Simulation summary

the reaction CH3CH2CH2* → CH3CH2CH* + H* on Al-terminated Ni2Al3(10-11) / rev-vdW-DF2 (remark: not checked against measurements) / energy change of the surface reaction, each species adsorbed on its own -0.01 eV
hydroxylated m-HfO2(-111) with terminal and bridging OH coverages of 2.3 and 2.3 nm⁻², surface O atom (bonded to 3 Hf, and to Sn of the adsorbate; 1.3 Å below the adsorbate-free surface's top heavy atom) beside the adsorbed product of the step O-H* + Sn(NMe2)4 → O-Sn(NMe2)3* + HNMe2, at a coverage of 0.76/nm² / PBEsol ΔSCF on r2SCAN+rVV10 geometries (remark: its lab check passed, but had no case like this; the product may have lower forms) / O 1s BE (vs. E_vac of the adsorbate-free surface, one-point calibration to experiment) 535.10 eV / binding energy offset of the oxygen 1s photoemission peak from the substrate's own peak -0.24 eV
first transition state in the aqueous cleavage of the Si-H bond of Si(OSiH3)2(SiH3)-H (a cluster model of silicon's native oxide) by HF2⁻ with NH4⁺, 3 further explicit waters, etchant at 1 mol/L, its parts already together, associative path; at this point: Si-F forms / ωB97M-V/SMD//B3LYP-D4 / Wiberg bond order (WBO) of the silicon–hydrogen bond to the leaving group 0.87 / intrinsic atomic orbital partial charge on the central silicon atom 1.20 e / IAO-derived partial atomic charge on the H being displaced -0.19 e / Si-F Wiberg bond order (forming bond) 0.23
a free-standing (110) film of 6 cation layers cut from rutile (P42/mnm) SnO2, 2×1 cell, bare, doped with 2 In for Sn and 1 O vacancy per 43 Å² cell, dopants in the middle layers / r2SCAN+rVV10 (remark: not checked against measurements) / average bond-vector change from doping in the 1-from-surface cation layer, both-face mean 0.05 Å / average bond-vector change from doping in the 2-from-surface cation layer, both-face mean 0.07 Å / average bond-vector change from doping in the 3-from-surface cation layer, both-face mean 0.26 Å
S vacancy near the interface of an amorphous SiO2 layer on a MoS2 monolayer, 1.5 Å into the monolayer MoS2 from interface 2, total charge +1, reaction: H in the S vacancy → the vacancy + H on a nearby anion / HISS (remark: one path at one site in one model; may include a change elsewhere in the stack; not checked against measurements) / energy barrier from the initial state to the transition state 1.75 eV / reverse barrier 1.20 eV / reaction energy 0.54 eV
gaseous Ir(acac)(chd), name: (acetylacetonato)(1,3-cyclohexadiene)iridium / binary-encounter-Bethe (BEB) theory on G0W0 levels//ωB97X-D3(BJ) (remark: not checked against measurements) / maximum total ionisation cross section by electron impact 40.8 Å² / electron energy at which the ionization cross section peaks 73 eV
CaMgSi2O6 in non-crystalline form, reaction Si-O + HF → Si-F + H-O of one molecule with one Si-O bond, attack at the Si of one SiO4 unit, 1.65 Å bond taken as typical, leaving O shared by 2 Si with a bridging angle of 121° / r2SCAN+rVV10 (remark: this method missed its lab check on reaction energies; a learned potential made the glass; other bonds change too; the search is unsure in glasses with a metal) / energy of the product minus that of the free molecule plus the empty glass 0.22 eV
a-InZnO (In:Zn = 2:1), O atom (bonded to 2 In and 2 Zn at 1.99 to 2.25 Å), defect-free quenched configuration #8 / LAK on r2SCAN geometries (remark: such values missed their lab check; a learned potential made the glass) / C_Q(¹⁷O) 4.19 MHz
2H-MoTe2 (space group P63/mmc, no. 194), Ge_Mo / HSE06 (remark: not converged with the cell's size) / no-phonon line energy for hole trapping by the defect in charge state -1 0.63 eV / lattice relaxation energy for hole capture by the -1 charge state 0.10 eV / mean energy of the phonons coupled to hole capture by a centre of charge -1 13 meV / lower bound on the HR factor for hole capture at charge -1 7.5 / crossing-point barrier for nonradiative multiphonon hole capture by the center in charge state -1 0.74 eV / peak emission energy E_em for hole capture at charge -1 (if radiative) 0.54 eV
YAG (Al5O12Y3) (space group Ia-3d, no. 230), Ar_i / HSE06 (remark: the guest may have taken a host atom's site; this charge state isn't settled) / nearest-neighbour distance d_NN of Ar (neighbour: Al), charge +3 2.53 Å / nearest-neighbour distance d_NN of Ar (neighbour: Al), charge +2 2.50 Å
a-InGaO (In:Ga = 1:1), O atom (bonded to 5 In at 2.21 to 2.55 Å), defect-free quenched configuration #5 / LAK on r2SCAN geometries (remark: such values missed their lab check; a learned potential made the glass) / C_Q(¹⁷O) 1.62 MHz
gaseous PtMe3, name: trimethylplatinum / binary-encounter-Bethe (BEB) theory on G0W0 levels//ωB97X-D3(BJ) (remark: not checked against measurements) / total electron-impact ionization cross section Q_ion(8 eV) 0.0544 Å² / total electron-impact ionization cross section Q_ion(10 eV) 0.495 Å² / total electron-impact ionization cross section Q_ion(12 eV) 1.51 Å² / total electron-impact ionization cross section Q_ion(15 eV) 3.68 Å² / total electron-impact ionization cross section Q_ion(20 eV) 7.86 Å² / total electron-impact ionization cross section Q_ion(30 eV) 13.3 Å²